Computed values

compound; space group; functional; elastic constant C33 [GPa]; elastic constant C44 [GPa]; Drude plasma energy (mean over directions) [eV]; Drude plasma energy (in the basal plane) [eV]; Drude plasma energy (along c) [eV]; resistivity times mean free path, ρλ (mean over directions) [10⁻¹⁶ Ω m²]
tetragonal intermetallic Hf₄Zr; I4/m; PBEsol; 138.4; 63.27; 5.539; 5.569; 5.480; 7.258